Computed values

According to optPBE-vdW, SrLaYAg intermetallic (space group No. 99) (cell parameters taken from CaLaYAg) has a mean density of states in a window of roughly ±0.2 eV centred on E_F of 1.181 states/eV per atom. At the AM05 level, LaPt2AgSi2 (space group P-3m1) shows a mean density of states in a window of roughly ±0.2 eV centred on E_F of 0.554 states/eV per atom. At the revTPSS level, AuFe2Zn intermetallic (space group No. 123) shows a mean density of states in a window of roughly ±0.2 eV centred on E_F of 0.746 states/eV per atom, a mean magnitude of the group velocity on the Fermi surface of 3.143 10⁵ m/s, a spin polarisation of the electronic states near the Fermi level of -64.06 % and a highest spin magnetic moment among all atomic sites of 2.675 μ_B. According to r2SCAN+SOC, Nb2Cr intermetallic (space group No. 140) has a mean density of states in a window of roughly ±0.2 eV centred on E_F of 1.173 states/eV per atom. According to HSE12s, Ti2VSiC4 (space group No. 156) (-1.5% [11-20] uniaxial strain) has a mean density of states in a window of roughly ±0.2 eV centred on E_F of 0.197 states/eV per atom, a strain energy per atom of 2.327 meV/atom and a longitudinal stress in uniaxial tension (+) or compression (−) of -4.272 GPa. At the r2SCAN-L level, Ti5Ir (space group Cmmm) shows a mean density of states in a window of roughly ±0.2 eV centred on E_F of 1.351 states/eV per atom. At the DFT-PBEsol level, AgInSb (space group P4/nmm) shows a mean density of states in a window of roughly ±0.2 eV centred on E_F of 0.422 states/eV per atom, an unscreened plasma energy averaged over polarisation directions of 6.852 eV, a ρ × λ (directional average) of 12.17 10⁻¹⁶ Ω m², a resistivity–mean free path product in the basal plane of 11.59 10⁻¹⁶ Ω m² and a ρλ along the c-axis of 13.53 10⁻¹⁶ Ω m². According to WC, Ti6N (titanium nitride) (space group No. 162) ((0001) plane strained biaxially by +1%) has a mean density of states in a window of roughly ±0.2 eV centred on E_F of 0.917 states/eV per atom. According to r2SCAN+D4, Au3AsTe4 (space group No. 121) has a mean density of states in a window of roughly ±0.2 eV centred on E_F of 0.392 states/eV per atom. According to DFT-PBEsol, Ru5Rh3 intermetallic (space group No. 38) has a mean density of states in a window of roughly ±0.2 eV centred on E_F of 0.984 states/eV per atom, a Hill-averaged shear modulus G_H of 170.3 GPa, an isotropic Young's modulus in the Voigt–Reuss–Hill (VRH) scheme of 435.9 GPa, a Poisson's ratio (Voigt–Reuss–Hill average) of 0.280, a longitudinal wave speed c_L in a polycrystal of 6.641 km s⁻¹ and a transverse elastic wave velocity in the polycrystal of 3.671 km s⁻¹. At the DFT-PBEsol level, NbW3C2N2 (space group No. 25) (cell parameters taken from Ta3NbC2N2) shows a mean density of states in a window of roughly ±0.2 eV centred on E_F of 0.283 states/eV per atom. According to DFT-PBEsol, Cs2MoBr5 (cesium molybdenum bromide) (space group No. 123) (remark: not the ground state) has a mean density of states in a window of roughly ±0.2 eV centred on E_F of 0.378 states/eV per atom, a spin polarisation of the electronic states near the Fermi level of 100 %, a Hill-averaged shear modulus G_H of 6.98 GPa, an isotropic Young's modulus in the Voigt–Reuss–Hill (VRH) scheme of 17.56 GPa, a second-order elastic constant C11 of 19.09 GPa and a second-order elastic constant C12 of 2.18 GPa. At the r2SCAN+rVV10 level, V6AlSn (space group Amm2) shows a mean density of states in a window of roughly ±0.2 eV centred on E_F of 0.780 states/eV per atom. At the DFT-r2SCAN level, WAl intermetallic (space group No. 187) shows a mean density of states in a window of roughly ±0.2 eV centred on E_F of 0.558 states/eV per atom and a mean magnitude of the group velocity on the Fermi surface of 6.681 10⁵ m/s. According to DFT (LDA), AgZr2Au3 intermetallic (space group No. 123) has a mean density of states in a window of roughly ±0.2 eV centred on E_F of 0.870 states/eV per atom. According to MS0, AlInBAs3 (space group No. 156) has a mean density of states in a window of roughly ±0.2 eV centred on E_F of 0.035 states/eV per atom.